Ni6In2C (space group P4/mmm), chlorine at the carbon position (ClC), 1 out of 4
functional: DFT-PBEsol
DOS within ~0.4 eV of EF: 0.752 states/eV per atom

Y3C (space group Immm), Zr substituting for Y (site 1 of 2), 1 in 27
functional: optB88-vdW
remark: doubtful: it includes the strain energy of another functional's geometry
substitution energy E_sub: -0.15 eV